Simulation summary

crystal	symmetry	theory	result	observed
orthorhombic CoMn2B2	Cmmm, #65	DFT-r2SCAN	V/N 9 Å³ per atom	-
anatase-type SnO2	-	SCAN	calculated smallest valence-to-conduction band gap at the same k-point 2.651 eV	SnO2 (P42/mnm): band gap = 3.5 eV (approximate)
orthorhombic AlAuS2	Pccm, #49	r2SCAN+rVV10	electron band mass 0.34 m0	-
tetragonal RbClF	I4/mmm, #139	PET-MAD-S 1.6 (machine-learned potential)	V/N 25 Å³ per atom	-
rhombohedral ordered In0.25Ga0.75Sb	R3m, #160	PET-OMat-S (machine-learned potential)	V/N 32 Å³ per atom	-
YZrIn	I4mm	DFT-PBEsol	calculated bandgap 0.0 eV	-
tetragonal AlGa2PSb2	I-4m2, #119	DFT-PBEsol	density of states N(E) averaged over approximately EF ± 0.2 eV 0.373 states/eV per atom	-
tetragonal Au6PdHg	I4/mmm, #139	DFT-r2SCAN	enthalpy of formation 0.0 eV/atom	-